DFT results

1. Pt₅P₂ in #15, (0 0 1) surface, 11.0 Å film: GGA-PBEsol DOS within ~0.2 eV of EF 0.475 states/eV per atom
2. Pd₂Au₅Ag₂, slab model of the (001) surface, about 8 Å thick (on the ordered crystal's own axes), with Zn for the outermost Au: optPBE-vdW calculated energy gap 0.0 eV
3. Hf4Pd2Ag5Au in I4mm: GGA-PBEsol DOS within ~0.4 eV of EF 0.403 states/eV per atom, ΔH_mix relative to Hf₂PdAu₃ (P4mm) and Hf₂PdAg₃ (P4mm) -3.513 meV per atom
4. Ba₂Ir₃AgSn₄ in #21: DFT-LDA DOS within ~0.4 eV of EF 0.695 states/eV per atom
5. La5PAs4 in Immm, (010) surface, 12.2 Å film: GGA-PBEsol DOS within ~0.2 eV of EF 0.056 states/eV per atom
6. LaThPt₄Si₄ in #65: SevenNet-l3i5 (machine-learned potential) bulk elastic modulus 144 GPa
7. ordered In₀.₇₅Ga₀.₂₅P₀.₅As₀.₅ in #115, neutral Ga on the As site (site 3 of 3), 32-atom cell, from the pure elements: r2SCAN+D3(BJ)-ATM formation energy 2.1 eV
8. Ba₂VPO₇ in #8, neutral O vacancy defect (site 1 of 5), 33-atom cell: r2SCAN+rVV10 total spin magnetic moment of the cell 2 Bohr magnetons, maximum local spin moment 1.189 Bohr magnetons
9. ordered In₀.₆₂₅Ga₀.₃₇₅Se₀.₇₅S₀.₂₅ in #156, substitutional Br on the Se site (site 2 of 6), 4.17% Br: HSE06+D3(BJ) calculated E_gap (HOMO-LUMO) 0.000 eV
10. Zn₃SiGe₂C₃S₃ in #157: GGA-PBEsol static dielectric constant 11
11. BeP₂ in #15, substitutional Ir on the P site (site 1 of 5), 1 in 16: r2SCAN+rVV10 substitutional energy 1.7 eV
12. CrZrTaC3 in Imm2: rVV10 (remark: doubtful: it includes the strain energy of another functional's geometry) ΔEf -0.4 eV per atom
13. ordered Hf₀.₅Zr₀.₅TaSe₄ in #8, substitutional Sb on the Se site (site 6 of 8), 1 in 16: PET-MAD-S 1.6 (machine-learned potential) (remark: doubtful: it includes the strain energy of another functional's geometry) substitutional energy 1.9 eV
14. Mn₂Co₃Ge in #164: GGA-PBEsol DOS within ~0.4 eV of EF 0.508 states/eV per atom, spin polarization near the Fermi level 77.20 %, maximum local spin moment 2.908 Bohr magnetons
15. ordered Cd₀.₅Hg₀.₂₅Zn₀.₂₅S in #1: r²SCAN cell length a 4.056 Å, unit-cell parameter b 7.062 Å, c 7.082 Å
16. ZnSiO3 in Ibam, As substituting for Si, 1 in 8: HSE calculated maximum gap around the Fermi energy 2.196 eV, calculated E_gap (HOMO-LUMO) 2.196 eV, total spin magnetic moment of the cell 1 Bohr magnetons, maximum local spin moment 0.201 Bohr magnetons
17. SrLa₂Bi₉ in #123, substitutional Ge on the Bi site (site 2 of 4), 1 in 18: SCAN+rVV10 DOS within ~0.4 eV of EF 0.527 states/eV per atom
18. Pd2AuZn3 in P4/mmm, neutral Pd-on-Au antisite, 24-atom cell, from the pure elements: HSE (remark: doubtful: it includes the strain energy of another functional's geometry) formation energy -1.0 eV
19. CrCoPt₂ in #139: optPBE-vdW (remark: not the ground state) net magnetization 0.9 Bohr magnetons per atom
20. Sr₂Pd₆Ge₃ in #157, substitutional Zr on the Sr site, 1 in 6: OFR2 (remark: doubtful: it includes the strain energy of another functional's geometry) substitutional energy 0.6 eV
21. Y₂Ni₂Sn in #71, (0 1 0) surface, 5.6 Å film: MACE-MPA-0 (machine-learned potential) surface energy per unit area 1.1 J/m^2
22. Nb₂O₂F₃ in #15, substitutional S on the O site, 1 in 8: r²SCAN cell length a 13.09 Å, unit-cell parameter b 5.289 Å, c 5.774 Å, average bond length at the dopant site (3 nearest neighbors) 2.298 Å, relative change in volume per atom 4.473 %
23. Au₂InSn₂Sb in #160, neutral Sb vacancy defect, 24-atom cell, from the pure elements: r²SCAN formation energy 0.1 eV
24. InGa2Sb3 in Cmc21: DFT-LDA cell volume per atom 30 A^3/atom